Computed values

Task: estimate the HISS result for an O vacancy with added NH near the interface of amorphous Al2O3 on β-Ga2O3(-201) (1.1 Å into the amorphous Al2O3 from interface 1) (remark: one site in one model; a metastable level in HSE06; the passivant doesn't stay bonded at the defect; includes a wider rearrangement of the stack; its depth differs with its charge; the same calculation in HSE06 missed its lab check).
Answer: (+6/+5) CTL referenced to the VBM of β-Ga2O3 1.19 eV, (+5/+4) CTL referenced to the VBM of β-Ga2O3 1.64 eV and (+3/+2) CTL referenced to the VBM of β-Ga2O3 2.70 eV